Computed values

According to r2SCAN+rVV10, a freestanding (001)-oriented ZrO2 thin film 6 cation layers thick, cut from the ferroelectric orthorhombic Pca2_1 phase (slab at +1.5% equibiaxial strain, polar axis along [001], coverage of 1 OH⁻ (positive face) and 1 H⁺ (negative face) per 27 Å²) (remark: not checked against measurements) has a surface energy (mean of both faces, relative to the equally strained crystal and free H2O at 0 K) of 1.39 J/m², an energy relative to the bulk monoclinic (P21/c) phase without strain and free H2O at 0 K of 453.7 meV per cation and an energy of the equally strained crystal that it was cut from relative to the bulk monoclinic (P21/c) phase without strain of 55.2 meV per cation.